According to r2SCAN+rVV10, a surface O atom (bonded to Al, and to Ti of the adsorbate; 0.4 Å above the adsorbate-free surface's top heavy atom) beside intact adsorbed TiCl4 on Al2O3 (amorphous, 7.2 surface F per nm²) (coverage 0.90 per nm²) (remark: one small patch, and a learned potential made the glass; the surface is metastable, as it has a lower form; partly dissociated, with a bond stretched by over 18%; a bond of the surface opens) has a bond length d(O-Al) of 1.72 Å and an oxygen–titanium bond distance to the adsorbate of 1.73 Å.